With r²SCAN, we obtain for Nb11Cu (Immm) a density of 8.566 g/cc, a mean nearest-neighbor separation of 2.804 angstrom, an a-axis lattice constant of 4.660 angstrom, a unit-cell edge length b of 6.557 angstrom, a lattice constant c of 13.77 angstrom and a ⟨dNN⟩ (Cu site, 8-fold coordination) of 2.837 angstrom. Calculations on Mg3BeS2Se2 (R3m) with r²SCAN yield a density of 2.829 g/cc, a mean nearest-neighbor separation of 2.365 angstrom, an a-axis lattice constant of 3.959 angstrom, a lattice constant c of 39.43 angstrom and a ⟨dNN⟩ (Be site, 4-fold coordination) of 2.293 angstrom.